First-principles data

When an isolated pair of neutral He and O atoms (lowest electronic state found, positive if the O end is positive) is calculated with scalar-relativistic r²SCAN, the dipole moment at R = 0.6 Å is -2.29 D, the dipole moment at R = 0.7 Å is -2.32 D, the dipole moment at R = 0.8 Å is -2.24 D, the dipole moment at R = 0.9 Å is -2.09 D, the dipole moment at R = 1 Å is -1.89 D and the dipole moment at R = 1.1 Å is -1.68 D.

We ran RPBE//rev-vdW-DF2 on the reaction RhCl3* + SiH3* → RhCl2* + SiH3Cl* on Si-terminated MnP-type RhSi(011) (axes b < a < c) (remark: further bonds break past the saddle) and found that its Ea relative to separately adsorbed reactants is 0.27 eV.

We ran scalar-relativistic r²SCAN on an isolated neutral O–Ge atom pair (lowest electronic state found, relative to the separate atoms) (remark: not checked against measurements) and found that its interatomic potential at 0.45 Å is 700.3 eV, its interatomic potential at 0.5 Å is 508.8 eV, its interatomic potential at 0.6 Å is 284.8 eV, its interatomic potential at 0.7 Å is 169.3 eV, its interatomic potential at 0.8 Å is 102.6 eV and its interatomic potential at 0.9 Å is 58.67 eV.

We ran r²SCAN on HSE06 geometries on Pt_{Si} in Si (charge +1, spin 1/2, about C3v symmetry, nucleus: Si with 4 Si at 2.35 to 2.36 Å, 5.88 Å from the atom with the most spin, mean of 3 alike) (remark: the isotropic part lacks core polarization) and found that its isotropic ²⁹Si hyperfine parameter A_iso is -5.91 MHz and its axial spin-dipolar term b of the ²⁹Si A-tensor (A∥ = a_iso + 2b) is -1.40 MHz.

We ran optB88-vdW//rev-vdW-DF2 on the surface reaction Pt(CH3)* + H* = Pt* + CH4* on the (111) facet of Pt (remark: this method puts whole depositions too far uphill) and found that its reaction energy at infinite separation of the adsorbed species is 0.21 eV.

We ran transition-state theory on r²SCAN+rVV10 on the reaction O-H* + MoCl5 → O-MoCl4* + HCl on amorphous WO3 with 4.1 OH per nm² (a model of tungsten's native oxide) (1.46 nm² cell, gas at 10 Pa) (remark: not checked against measurements; one patch of a glass that a learned potential made) and found that its Arrhenius desorption energy E_des of the gaseous product, T = 250 °C is 0.31 eV, its log10 A (s⁻¹) for desorption of the gaseous product at 250 °C is 14.9 and its log10 of the desorption rate constant of the gaseous product in s⁻¹ at 250 °C is 11.9.

We ran rev-vdW-DF2 on Rh4 cluster adsorbed on clean alpha-MoO3(010) (lowest form found, unreacted with the surface) (remark: the same calculation in r2SCAN+rVV10 missed its lab check) and found that its Eb = [n E_adatom/slab − E_cluster/slab − (n − 1) E_slab]/n is 0.44 eV, its E_form per atom (vs. bulk metal) is 1.91 eV, its per-atom atomization energy of the supported cluster, to free atoms and the bare surface is 4.20 eV and its ΔE of fission into supported clusters of size 2 and 2 is 0.60 eV.

When the gas-phase reaction [Sb(OEt)3]2 → 2 Sb(OEt)3 is calculated with ωB97M(2)//PBE0-D3(BJ) (remark: not checked against measurements), the ΔH_298K of dissociation is 63.1 kJ mol⁻¹.

When the decomposition of adsorbed Al(CH3CH(CH2)CH3)I2 to adsorbed AlI2 and CH3CH(CH2)CH3 on aluminum-terminated Al3Ti(110) is calculated with RPBE//rev-vdW-DF2 (remark: an adsorbate has partly split), the Ea from the adsorbed reactant is 0.45 eV.

When an O atom (bonded to 2 Ga and 1 Zn; 2.75 Å from the defect) at an O vacancy holding two H (charge 0; as two H on metals; the missing O was bonded to 2 Ga and 2 Zn; nearest metals Zn at 1.8 Å, Ga at 2.0 Å, Ga at 2.1 Å, Zn at 2.3 Å and Ga at 3.3 Å) in amorphous GaZnO_x (Ga/Zn = 5/1) is calculated with r2SCAN (remark: such values missed their lab check; a learned potential made the glass), the C_Q(¹⁷O) is 5.95 MHz and the quadrupole asymmetry parameter η is 0.45.

We ran ωB97M-V//PBE0-D3(BJ) on the gas-phase reaction SiHMe(OEt)2 + H2O → SiHMe(OH)(OEt) + EtOH (remark: not checked against measurements) and found that its heat of reaction at 298 K (ΔH, negative if exothermic) is 5.2 kJ mol⁻¹, its ΔG (298 K, 1 bar) is -2 kJ mol⁻¹, its ΔG (500 K, 1 bar) is -8 kJ mol⁻¹ and its ΔG (700 K, 1 bar) is -15 kJ mol⁻¹.

We ran r²SCAN+rVV10 on the reaction Y(HCOO)2* + HCOOH(g) → Y(HCOO)3* + H* (on O) at a top Y atom (originally bonded to 5 O) on clean bixbyite Y2O3(111) (1.94 nm² cell) (remark: not checked against measurements; a state may be metastable) and found that its reaction energy of the ligand uptake step is -1.86 eV.

When the gas-phase reaction V(NEtMe)4 + H2O → V(NEtMe)3(OH) + HNEtMe is calculated with ωB97M-V//PBE0-D3(BJ) (remark: not checked against measurements; the barrier from the reactants' complex may be much higher), the enthalpy of activation at 298 K (one step, relative to separated reactants) is 11.6 kJ mol⁻¹, the ΔG‡ (298 K, 1 bar), one step, relative to separated reactants is 68 kJ mol⁻¹, the ΔG‡ (500 K, 1 bar), one step, relative to separated reactants is 104 kJ mol⁻¹ and the ΔG‡ (700 K, 1 bar), one step, relative to separated reactants is 139 kJ mol⁻¹.

When N_{O} in low quartz (SiO2) (charge +1, spin 1, about C1 symmetry) is calculated with HSE06 (remark: such values missed their lab check; HSE06, which gave the structure, may spread the hole too far; not corrected for spin contamination), the spin-spin contribution to the zero-field splitting D is 49897 MHz and the spin-spin ZFS parameter abs(ESS) is 263 MHz.

When the gas-phase reaction WO2Cl2 + HF → WO2FCl + HCl is calculated with ωB97M(2)//PBE0-D3(BJ), the heat of reaction at 298 K (ΔH, negative if exothermic) is 2.8 kJ mol⁻¹.

When F atom loss from gas-phase CF3CF=CH2 to form CH2CFCF2 (parent molecule: 2,3,3,3-tetrafluoropropene) is calculated with PBE0-D3(BJ)//ωB97X-D3(BJ) (remark: not checked against measurements), the bond dissociation energy (BDE) at 0 K is 4.76 eV.

We ran HSE06-D3(BJ)//r²SCAN+rVV10 on the reaction Mo(CO)6 → MoC6O6(NH2)* (in which the surface's Si-N bond parts, with what it took from the surface in brackets) at a full inhibitor layer of benzotriazole (bound by benzotriazole + NH2* → C6H4N3* + NH3; 3.4 per nm²), less one molecule per cell, on a-Si3N4 slab terminated by NH2 (4.3 nm⁻²) and NH (4.3 nm⁻²) (1.16 nm² cell) (remark: not checked against measurements; from a constrained structure, not a true saddle; its edge-sharing tetrahedra may be unusually reactive; one patch of a glass that a learned potential made; the slab has a lower form) and found that its ΔE‡ relative to the separated reactants is 3.01 eV, its activation barrier from the adsorbed state is 3.76 eV and its shift of the transition-state energy by the inhibitor, inhibited less uninhibited surface, each at its best site is 2.13 eV.

When interstitial H in 4H-SiC (space group P63mc) (4H polytype, charge +1, no free-carrier scattering, 1e20 defects/cm³, averaged over directions) is calculated with r²SCAN + T-matrix and Boltzmann transport (remark: this method missed its lab check on dopants that give free carriers; the defect's scattering is probably a little low; rough, as an atom is too loosely held to be harmonic), the phonon thermal conductivity degradation (T = 300 K) is 45 % and the excess thermal resistivity at 300 K is 1.9 m K/kW.

We ran B2GP-PLYP-D3(BJ)//ωB97X-D3(BJ) on gaseous Sn(vinyl)4 (name: tetravinyltin) (remark: not checked against measurements; the ion is at best metastable) and found that its adiabatic EA is -0.40 eV and its vertical detachment energy of the anion is 0.81 eV.

We ran PBEsol on HSE06 geometries on a regular Si-Si bond with added H and Cl (charge 0; 1.0 Å into the Si from the interface; nearest its centre are Si at 1.2 Å, O at 1.4 Å and O at 1.5 Å) in a stack of SiO2 on Si(001) (model 2) (remark: atoms' shifts narrowly missed their lab check; one small model of the interface) and found that its initial-state shift in the 2p binding energy of one silicon atom caused by the defect centered 1.2 Å away is 0.62 eV, its initial-state shift in the 1s binding energy of one oxygen atom caused by the defect centered 1.4 Å away is 0.04 eV, its initial-state shift in the 1s binding energy of one oxygen atom caused by the defect centered 1.5 Å away is 0.33 eV, its initial-state shift in the 2p binding energy of one silicon atom caused by the defect centered 2.7 Å away is -0.30 eV, its initial-state shift in the 2p binding energy of one silicon atom caused by the defect centered 2.9 Å away is 0.23 eV and its defect-induced Si 2p BE shift without final-state effects (one atom 3.0 Å from the defect center, lower signed value of the 2 site types there) is -0.01 eV.

When a free-standing (-111) film of 3 cation layers cut from monoclinic (P21/c) ZrO2 (bare) is calculated with LDA on r²SCAN+rVV10 geometries (remark: not checked against measurements), the surface energy σ (mean of both faces) is 1.29 J/m^2, the E − E(bulk monoclinic P21/c) is 597.9 meV per cation and the magnitude of the vacuum-level step across the film is 0.00 eV.

When the gas-phase dissociation SiMe(vinyl) → Si(vinyl) + CH3 is calculated with B2GP-PLYP-D3(BJ)//ωB97X-D3(BJ) (remark: not checked against measurements), the bond dissociation energy (BDE) at 0 K is 3.11 eV.

We ran scalar-relativistic r²SCAN on an isolated neutral Ni–Re atom pair (lowest electronic state found, positive if the Re end is positive) and found that its dipole moment at R = 0.35 Å is -2.81 D, its dipole moment at R = 0.4 Å is 0.38 D, its dipole moment at R = 0.45 Å is 1.11 D, its dipole moment at R = 0.5 Å is 1.63 D, its dipole moment at R = 0.6 Å is 4.79 D and its dipole moment at R = 0.7 Å is 1.85 D.

We ran ωB97X-D3(BJ) on gaseous CCl2BrI⁻ (doublet, anion of: bromodichloroiodomethane) and found that its C–Cl distance (center to ligand) is 1.755 Å, its C–Br interatomic distance is 1.930 Å, its C–I interatomic distance is 2.774 Å, its ∠Br–C–Cl is 110 degrees, its ∠Br–C–I is 109 degrees and its angle subtended at C by two Cl atoms is 110 degrees.